Computed values

Calculations on the orthorhombic Al$_3$Cu$_3$ScZr$_2$(011) surface in Amm2 (terminated by Sc over Cu) with DFT-r2SCAN yield an electron work function of 3.36 eV.
Calculations on the cubic GaPd$_2$Zr(100) surface in Fm$\bar{3}$m (terminated by a half layer of ZrGa over 2 Pd) with DFT-r2SCAN yield an electron work function of 4.06 eV.